{"formula": "CsKCdO2", "sg": "C2/m, #12", "xc": "DFT (PBEsol)", "bulk modulus B_0 [GPa]": 26}
{"formula": "BaSrS2O6", "sg": "R-3", "xc": "HISS", "bulk modulus B_0 [GPa]": 50}
{"formula": "AuAg3In2", "sg": "Pm, #6", "xc": "DFT (PBEsol)", "bulk modulus B_0 [GPa]": 97}
{"formula": "TaNiCu2", "sg": "P4mm, #99", "xc": "MACE-MPA-0 (machine-learned potential)", "remark": "doubtful: it relaxed to a cell whose proportions differ from the given one's by over 8%", "bulk modulus B_0 [GPa]": 145}
{"formula": "Au2Ni2SnSb", "sg": "I4mm, #107", "xc": "SevenNet-l3i5 (machine-learned potential)", "bulk modulus B_0 [GPa]": 113}
{"formula": "InAl2SbAs2", "sg": "P3m1, #156", "xc": "r2SCAN meta-GGA", "bulk modulus B_0 [GPa]": 62}
{"formula": "AuMn2Zn", "sg": "I-4m2", "xc": "DFT (PBEsol)", "remark": "not the ground state", "bulk modulus B_0 [GPa]": 125}
{"formula": "Y2AlC", "sg": "R-3m", "xc": "DFT (PBEsol)", "bulk modulus B_0 [GPa]": 70}
{"formula": "Ta2GeB", "sg": "P63/mmc, #194", "xc": "DFT (PBEsol)", "bulk modulus B_0 [GPa]": 207}
{"formula": "Mg6HgSe3Te4", "sg": "R3m", "xc": "MACE-MPA-0 (machine-learned potential)", "bulk modulus B_0 [GPa]": 40}
{"formula": "Sc2InAl3N6", "sg": "P-3m1, #164", "xc": "PET-OMAD-S (machine-learned potential)", "bulk modulus B_0 [GPa]": 217}
{"formula": "LaAgN", "sg": "P4/nmm, #129", "xc": "PET-MAD-S 1.6 (machine-learned potential)", "bulk modulus B_0 [GPa]": 90}
{"formula": "Ta2Nb4C3", "sg": "P-3m1, #164", "xc": "DFT (PBEsol)", "bulk modulus B_0 [GPa]": 245}
{"formula": "La2RhC", "sg": "Immm, #71", "xc": "DFT (PBEsol)", "bulk modulus B_0 [GPa]": 49}
{"formula": "Cd3ZnSe3Te", "sg": "Pm, #6", "xc": "Stillinger-Weber (force field)", "bulk modulus B_0 [GPa]": 55}
{"formula": "Cd3HgS3Te", "sg": "Pc", "xc": "Stillinger-Weber (force field)", "bulk modulus B_0 [GPa]": 57}
{"formula": "Cd3Hg2SeTe4", "sg": "I-4m2, #119", "xc": "DFT-LDA", "bulk modulus B_0 [GPa]": 55}
{"formula": "MoTaAlC", "sg": "P63mc", "xc": "DFT (PBEsol)", "bulk modulus B_0 [GPa]": 204}
{"formula": "Re6AlGe", "sg": "Pm-3, #200", "xc": "HISS", "bulk modulus B_0 [GPa]": 345}
{"formula": "Ga4P2AsSb", "sg": "P-4m2, #115", "xc": "DFT (PBEsol)", "bulk modulus B_0 [GPa]": 71}
{"formula": "BeHg3SeTe3", "sg": "R3m, #160", "xc": "DFT (PBEsol)", "bulk modulus B_0 [GPa]": 47}
{"formula": "BaSrCa2Ni4Si4", "sg": "I4mm, #107", "xc": "DFT (PBEsol)", "bulk modulus B_0 [GPa]": 29}
{"formula": "KLuO2", "sg": "P63/mmc, #194", "xc": "DFT-LDA", "bulk modulus B_0 [GPa]": 104}
{"formula": "TiAuAl", "sg": "F-43m, #216", "xc": "DFT (PBEsol)", "bulk modulus B_0 [GPa]": 130}